DFT results

Q: What does r2SCAN molecular dynamics give for the recoil ejection of MgF3 from the surface of fluorinated MgO(111), with 13.1 bridging F per nm² (kick along the outward normal to the group MgF3 as a whole with ligands that it shared with its neighbours, which has 3 Mg-O and 6 F-Mg bonds to the surface and whose Mg lies 0.96 Å below the highest atom, 0.91 nm² cell at 0 K, one trajectory after a recoil of 19.11 eV)?
A: The magnetic moment within the MgF3's atomic spheres (at 74.6 fs) is 0.00 μB.